{"formula": "C4H10N2S4", "sg": "P2_1/c", "xc": "rVV10", "volume [Å³/atom]": 12}
{"formula": "C8H6CrSe4", "sg": "P-1", "xc": "TASK", "remark": "doubtful", "electron effective mass [m_e]": 1.87}
{"formula": "C4H9Cl2F3O3PTeSb", "sg": "P2_1/c", "xc": "HSE06+D3(BJ)", "calculated smallest direct gap [eV]": 3.733, "hole mass (harmonic mean over directions) [m_e]": 3.046, "shear modulus (Hill average) [GPa]": 5.89, "Young's modulus (Hill average) [GPa]": 15.33, "Poisson's ratio (Hill average)": 0.301}
{"formula": "C10H8Br2Fe", "sg": "P2_1", "xc": "HSE12s", "calculated smallest direct gap [eV]": 5.496}
{"formula": "C3H5N3O8", "sg": "Cmc2_1", "xc": "r2SCAN+D3(BJ)", "remark": "doubtful", "electron effective mass [m_e]": 6.68}
{"formula": "SrZn5", "sg": "F-43m", "case": "on the lattice of SrAg5", "xc": "r2SCAN", "density of states within about 0.2 eV of the Fermi level [states/eV per atom]": 0.373, "elastic constant C11 [GPa]": -4.40, "elastic constant C12 [GPa]": 45.52, "elastic constant C44 [GPa]": -40.63}
{"formula": "FeMnSe3", "sg": "P2_1/m", "xc": "AM05", "density of states within about 0.2 eV of the Fermi level [states/eV per atom]": 0.893, "spin polarisation near the Fermi level [%]": -56.22, "largest spin moment on one atom [μB]": 2.689}
{"formula": "C6H4BrNO2", "sg": "P1", "case": "at 2 GPa", "xc": "HSE06+D3", "calculated band gap [eV]": 4.1}